Computed values

DFT-r2SCAN predicts that trigonal Y<sub>2</sub>HfAs<sub>3</sub> (space group P-3m1) has an average Bader charge of Y of 1.78 e, an average Bader charge of Hf of 1.80 e and an average Bader charge of As of -1.79 e. DFT-r2SCAN predicts that monoclinic Sc<sub>8</sub>Ga<sub>2</sub>Sn (space group C2/m) has an average Bader charge of Sc of 0.91 e, an average Bader charge of Ga of -2.44 e and an average Bader charge of Sn of -2.41 e. DFT-r2SCAN predicts that orthorhombic SrMg<sub>2</sub>CrN<sub>4</sub> (space group Pmn2<sub>1</sub>) has an average Bader charge of Sr of 1.50 e, an average Bader charge of Mg of 1.70 e, an average Bader charge of Cr of 1.84 e and an average Bader charge of N of -1.68 e. r2SCAN+U gives triclinic SrNi<sub>2</sub>(PO<sub>4</sub>)<sub>2</sub> (space group P-1) an average Bader charge of Sr of 1.71 e, an average Bader charge of Ni of 1.39 e, an average Bader charge of P of 3.86 e and an average Bader charge of O of -1.53 e.